{"formula": "ordered PbS0.5Se0.5(11-20) slab", "sg": "R-3m, #166", "case": "6.4 Å film", "xc": "PET-MAD-S 1.6 (machine-learned potential)", "remark": "doubtful: the cell's symmetry or starting geometry may have kept it from a lower structure", "surface formation energy [J m-2]": 0.61}
{"formula": "PbSnSSe(11-20) slab", "sg": "R3m, #160", "case": "6.3 Å film", "xc": "PET-OMat-S (machine-learned potential)", "surface formation energy [J m-2]": 0.38}
{"formula": "K2ClI", "sg": "R-3m", "case": "(11-20) surface, 6.8 Å film", "xc": "LDA", "mean nearest-neighbor separation [Å]": 3.082, "film thickness measured between the outermost atomic centers [Å]": 4.988, "minimum distance between any two atoms [Å]": 2.968}
{"formula": "ordered GeTe0.75S0.25", "sg": "Pm-3m, #221", "xc": "PET-MAD-S 1.6 (machine-learned potential)", "average volume per atom [Å³/atom]": 25.1}
{"formula": "HgBa2CuO4", "sg": "P4/mmm", "case": "Ag substituting for Hg, 1 in 4", "xc": "PBEsol", "average DOS within approximately ±0.4 eV of the Fermi level [states/eV per atom]": 0.171}
{"formula": "GeSi2N4(010) slab", "sg": "P21/m, #11", "case": "5.9 Å film", "xc": "HSE06", "ionisation energy [eV]": 7.02}
{"formula": "ordered Mg0.5Zn0.5O", "sg": "R-3m, #166", "case": "N dopant on an O site (N_{O}), under -1.5% of biaxial strain in the (0001) plane ({111} on the underlying cubic axes), 1 in 26", "xc": "PBEsol", "energy of substitution [eV]": 5.18}
{"formula": "TaWCo3Cu", "sg": "R3m", "case": "neutral Cu-on-W antisite, 24-atom cell, from the pure elements", "xc": "PET-OMat-S (machine-learned potential)", "energy of formation [eV]": -0.01}
{"formula": "Co3Pd(100) slab", "sg": "Imm2, #44", "case": "5.1 Å film", "xc": "PBEsol", "mean nearest-neighbor separation [Å]": 2.384, "film thickness measured between the outermost atomic centers [Å]": 4.227, "minimum distance between any two atoms [Å]": 2.351}
{"formula": "TiIrO4", "sg": "Cmmm", "xc": "PBEsol", "lowest zone-center optical phonon frequency (negative if imaginary) [cm^-1]": -79.54}
{"formula": "MoN", "sg": "P63/mmc, #194", "case": "neutral missing N atom (v_{N}), 32-atom cell, Mo-rich", "xc": "PBE", "energy of formation [eV]": 0.40}
{"formula": "InAl2Sb3", "sg": "P3m1, #156", "case": "neutral In self-interstitial (In_{i}), 36-atom cell, from the pure elements", "xc": "PET-OMAD-S (machine-learned potential)", "energy of formation [eV]": 1.22}
{"formula": "Si2GeC", "sg": "P-4m2, #115", "xc": "AM05", "average DOS within approximately ±0.4 eV of the Fermi level [states/eV per atom]": 0.184}
{"formula": "rhombohedral Al4C3(10-11) slab", "case": "8.7 Å film", "xc": "PBE", "surface formation energy [J m-2]": 1.46}
{"formula": "ordered Ga0.5Al0.5As(11-20) slab", "sg": "P3m1, #156", "case": "8.1 Å film", "xc": "HSE06@PBE", "ionisation energy [eV]": 5.71}
{"formula": "ordered Al0.5Ga0.5P", "sg": "P-4m2, #115", "xc": "PBE", "AlP–GaP mixing energy (F-43m endmembers as reference) [meV atom⁻¹]": 3.032}
{"formula": "Ga4PAsSb2(010) slab", "sg": "Cm, #8", "case": "8.3 Å film", "xc": "PBEsol", "conduction band minimum below the vacuum level [eV]": 4.06}
{"formula": "Ga3Al3As5Sb", "sg": "P3m1, #156", "case": "neutral missing As atom (v_{As}) (site 2 of 5), 48-atom cell", "xc": "PW91", "remark": "doubtful: the moment doesn't fit the electron count, so bands are partly filled on this k-mesh", "total spin magnetic moment of the cell [μB]": 0.538, "maximum local spin moment [μB]": 0.025}
{"formula": "zinc-blende Si0.5Ge0.5", "xc": "revTPSS", "remark": "doubtful: it includes the strain energy of another functional's geometry", "enthalpy of formation [eV/atom]": 0.03}
{"formula": "ZrTi2SnTe8", "sg": "P2/m, #10", "case": "freestanding sheet, 2 layers", "xc": "LDA", "work function [eV]": 5.24}
{"formula": "MnAl2O4 spinel", "sg": "Fd-3m, #227", "case": "neutral missing Mn atom (v_{Mn}), 56-atom cell", "xc": "r²SCAN", "average outward relaxation of the first-neighbor shell around the defect [Å]": 0.065, "maximum atomic displacement in the host lattice [Å]": 0.065}
{"formula": "WS2", "case": "freestanding sheet", "xc": "HSE06@PBE", "conduction band minimum below the vacuum level [eV]": 3.36}
{"formula": "ordered PbSe0.2Te0.8(100) slab", "sg": "C2/m, #12", "case": "13.2 Å film", "xc": "PBE", "conduction band minimum below the vacuum level [eV]": 3.90}
{"formula": "RuRhAl2", "sg": "P4/mmm", "xc": "r²SCAN", "remark": "doubtful", "average DOS within approximately ±0.4 eV of the Fermi level [states/eV per atom]": 0.355}